First-principles data

1. CdMgO2 (P4/mmm), (110) facet, d_slab = 11.5 Å: DFT (r2SCAN) CBM depth below vacuum 3.4 eV
2. vacancy-ordered double perovskite Br6Cs2Pt, (110) facet, d_slab = 11.3 Å: DFT (PBEsol) CBM depth below vacuum 5.0 eV
3. Mg3P2 (P-3m1), (11-20) surface, 10.3 Å film: vdW-DF-cx CBM depth below vacuum 3.3 eV
4. BaHfO6SrTi (I-4), (100) facet, d_slab = 11.4 Å: DFT (PBEsol) CBM depth below vacuum 3.3 eV
5. BiVO4 (P4/nbm), (100) surface, 5.6 Å film: r²SCAN+rVV10 CBM depth below vacuum 5.0 eV
6. zinc-blende AlP, (110) facet, d_slab = 7.8 Å: DFT (PBEsol) CBM depth below vacuum 4.4 eV
7. zinc-blende CdS (F-43m), (110) surface, 10.5 Å film: DFT (LDA) CBM depth below vacuum 4.8 eV; vs observed: CdS (wurtzite, P63mc): electron affinity 4.73 eV
8. GeSeSnTe (Pmc21), nanosheet, number of layers: 2: HSE06@PBE (remark: doubtful) CBM depth below vacuum 3.4 eV
9. Al2AsP (R3m), (11-20) facet, d_slab = 3.9 Å: HSEsol CBM depth below vacuum 3.5 eV
10. rhombohedral MoS2, nanosheet, number of layers: 3: PBE+D3(BJ) (remark: doubtful) CBM depth below vacuum 4.4 eV; vs observed: MoS2 (P63/mmc): electron affinity 4 eV
11. GeSSeSn (P21/m), nanosheet, thickness 1 layer: PBE0@PBE CBM depth below vacuum 3.3 eV
12. InGaSe2 (P-3m1), sheet, 3 layers: PBEsol+D3(BJ) (remark: doubtful) CBM depth below vacuum 4.6 eV